DFT results

formula	functional	atomic volume [Å³/atom]
zinc-blende Si0.5Ge0.5	MS2	21